| Compound | Space group | Functional | Valence spin splitting [meV] | Valence spin splitting coefficient α [eV Å] | Conduction spin splitting [meV] | Conduction spin splitting coefficient α [eV Å] |
|---|---|---|---|---|---|---|
| rhombohedral ordered Mg0.75Zn0.25Br2 | R-3m | r²SCAN with spin–orbit coupling | 0.00 | 0.00 | 0.00 | 0.00 |
| orthorhombic BiNaCs2 | Cmcm | r²SCAN with spin–orbit coupling | 0.00 | 0.00 | 0.00 | 0.00 |